| crystal | space group | functional | remark | alloy formation enthalpy from the R-3c parent compounds Cs6OCl4 and Cs6OBr4 [meV atom⁻¹] |
|---|---|---|---|---|
| Cs6OBrCl3 | R-3c, #167 | revPBE+D3(BJ) | doubtful: it includes the strain energy of another functional's geometry | 4.669 |